an isolated pair of neutral Re and Ir atoms, lowest electronic state found, spin-unrestricted by scalar-relativistic r²SCAN -> excess of α over β electrons at an interatomic distance of 1 Å 4, excess of α over β electrons at an interatomic distance of 1.1 Å 4, excess of α over β electrons at an interatomic distance of 1.2 Å 4, excess of α over β electrons at an interatomic distance of 1.3 Å 2, excess of α over β electrons at an interatomic distance of 1.4 Å 2, excess of α over β electrons at an interatomic distance of 1.5 Å 2
an isolated pair of neutral Tc and Re atoms, lowest electronic state found, spin-unrestricted by scalar-relativistic r²SCAN (remark: spin-contaminated, so the true ground state's may differ) -> excess of α over β electrons at an interatomic distance of 0.4 Å 0.00, excess of α over β electrons at an interatomic distance of 0.8 Å 2, excess of α over β electrons at an interatomic distance of 0.9 Å 2, excess of α over β electrons at an interatomic distance of 2 Å 2